Simulation summary

Formula  Case  Functional  Ground-state Bader charge of Si [e]  Bader charge of Si with the core hole (hole charge included) [e]
(101)-oriented α-cristobalite SiO2 with a single-silanol surface concentration of 4.9 × 10¹⁴ cm⁻²  surface Si atom (bonded to 4 O; 1.4 Å below the surface's top heavy atom; one of 4 alike)  r2SCAN on r2SCAN+rVV10 geometries  3.23  3.50